Within DFT (LDA), Mg₄Cd₂Y₃Ag₃ (Imm2, no. 44) is found to have a density of states within about 0.4 eV of the Fermi level of 0.488 states/eV per atom.
Within r2SCAN+D3(BJ)-ATM+SOC, substitutional Ag on the Ir site (11-fold site) in Sc₂Hf₂Ir₃ (R-3m, no. 166) (1-in-21 replacement) is found to have a density of states within about 0.4 eV of the Fermi level of 0.340 states/eV per atom.
Within DFT-HSE06, a neutral Al vacancy (site 5 of 5) in Ga3Al5N7As (Cm) (32-atom cell) is found to have a density of states within about 0.4 eV of the Fermi level of 0.173 states/eV per atom.
Within DFT-PBEsol, GeSi3C3Sn (Amm2) is found to have a density of states within about 0.4 eV of the Fermi level of 0.114 states/eV per atom.